Computed values

- atomic Cl on the mixed Al/Sc-terminated Al3Sc(111) surface: detailed balance with unit sticking on RPBE//rev-vdW-DF2 (remark: the same calculation in rev-vdW-DF2 missed its lab check on binding energies) log10 of the desorption rate constant in s⁻¹ at 200 °C -23.1, log10 of the desorption rate constant in s⁻¹ at 300 °C -16.6, log10 of the desorption rate constant in s⁻¹ at 400 °C -12.1
- amorphous InGaZnO_x (In/Ga/Zn molar ratio 3/1/2), O atom (bonded to 1 Ga and 3 Zn; 3.12 Å from the defect) at an O vacancy (charge 0; the missing O was bonded to 2 In, 1 Ga and 1 Zn; nearest metals Ga at 1.5 Å, In at 1.9 Å, Zn at 2.0 Å, In at 2.6 Å and Ga at 3.0 Å): DFT (r2SCAN) (remark: such values missed their lab check; a learned potential made the glass; the sign means little, as η is near 1) ¹⁷O quadrupole coupling C_Q (eQV_zz/h) 3.00 MHz, ηQ 0.97
- a regular Al-O bond near the interface of Al2O3 on cation-terminated In0.5Ga0.5As(001), 1.3 Å into the amorphous Al2O3 from interface 1, the upper cation-terminated (001) face of In0.5Ga0.5As against Al2O3, total charge 0, reaction: among the atoms of Al-O + H2, a step that breaks Ga-O, O-Al, O-Al and H-H and forms Ga-H, In-O and O-H: r2SCAN+rVV10 (remark: one path at one site in one model; a more direct path may be much lower; the start differs between HSE06 and r2SCAN; not checked against measurements) ETS − EIS 1.79 eV
- SiC (carborundum) (F-43m), lattice C atom given an initial recoil energy, T = 0 K, N = 184 atoms, CN = 4 (Si), PKA direction [-0.08 -1 -0.75], 33° off the PKA→Si bond vector, impact parameter b = 0.5 Å to C 3.0 Å ahead: r2SCAN molecular dynamics maximum displacement of the primary knock-on atom after a recoil of 11.9 eV 1.23 Å, maximum displacement of the primary knock-on atom after a recoil of 14.3 eV 1.48 Å, maximum displacement of the primary knock-on atom after a recoil of 17.2 eV 2.02 Å, maximum displacement of the primary knock-on atom after a recoil of 20.6 eV 2.90 Å, maximum displacement of the primary knock-on atom after a recoil of 24.8 eV 3.23 Å, maximum displacement of the primary knock-on atom after a recoil of 27.1 eV 3.74 Å
- TiO2 (titanium(IV) oxide) (P4_2/mnm), decohesion between adjacent (100) planes, rutile structure, cleaved between atomic layers 0.50 Å apart, both surfaces O-terminated: DFT (r2SCAN) (remark: not checked against measurements) work of cleavage into two relaxed (1×1) surfaces 1.856 J m-2, rigid decohesion energy (sum over both surfaces, no relaxation) 3.54 J m-2, theoretical cohesive strength for rigid-block separation 27.1 GPa, opening δ at σ_max 0.51 Å, rigid decohesion energy per bond crossing the cleavage plane 1.50 eV
- layered hexagonal Al0.75Sc0.25N (layers constrained to be planar) co-doped with 4.17% Zn on the cation sublattice and 4.17% O on the anion sublattice, fully relaxed, single Al34Sc12Zn2N46O2 SQS: DFT (LDA) (remark: not checked against measurements) a-axis lattice parameter 3.377 Å, lattice parameter c 4.218 Å
- Mg-doped layered hexagonal ZnO (33.3% of cation sites, layers held flat), εxx = εyy = +2% referred to the wurtzite phase's (0001) plane, one SQS realization, Zn32Mg16O48: DFT (LDA) (remark: not checked against measurements) relative energy (wurtzite film = 0) 106.7 meV per formula unit
- Cu (copper) (Fm-3m), interstitial-interstitial C–O complex, separated by 3.75 Å, 1 host atom adjacent to both, 6 Cu around C, 6 Cu around O, 108-site supercell: DFT (r2SCAN) (remark: not checked against measurements) E_bind (> 0 attractive, < 0 repulsive) 0.117 eV
- the reaction cyclo[C(CH2CH3)(O)CHCHCHCH]* → CH3CH2C(O)CHCHCHCH* on Rh(111): r2SCAN+rVV10//rev-vdW-DF2 (remark: the same calculation in rev-vdW-DF2 missed its lab check; the slab's lower magnetic state isn't used) Ea from the adsorbed reactant 0.63 eV
- Cl-terminated Si(001)-2×1 (except at the reaction site), reaction AsH2C(CH3)3(g) → AsHC(CH3)3* + H* (dissociative adsorption) at the two atoms of one dimer (bare Si and bare Si), 2.36 nm² supercell: r2SCAN+rVV10 (remark: its k-points omit Γ, so the gap may be too wide) highest occupied level of the slab relative to the vacuum level before the reaction -6.06 eV, lowest unoccupied orbital energy of the unreacted slab on the vacuum scale -4.90 eV
- InGaZnO4 with an amorphous structure, O atom (bonded to 2 In, 1 Ga and 1 Zn; 2.52 Å from the defect) at an O vacancy holding one H (charge +1; as H on metal; the missing O was bonded to 2 In, 1 Ga and 1 Zn; nearest metals Ga at 2.0 Å, In at 2.3 Å, Zn at 2.3 Å, In at 2.4 Å and Zn at 3.3 Å): HSE06 on r2SCAN geometries (remark: such values missed their lab check; a learned potential made the glass) ¹⁷O quadrupole coupling C_Q (eQV_zz/h) 1.96 MHz
- O-site C with added F close to the a-Al2O3/a-InGaZnO4 interface, distance from interface 2 into the amorphous InGaZnO4: 6.3 Å: DFT (r2SCAN) (remark: one site in one model; includes a wider rearrangement of the stack; an unsure charge correction; not checked against measurements) ΔE_pass relative to F2 molecules, EF at mid-gap of a-InGaZnO4 (negative = exothermic) -5.09 eV, E_reaction (passivation by HF, −1/2 H2) at EF = E_midgap of a-InGaZnO4, negative for exothermic -2.27 eV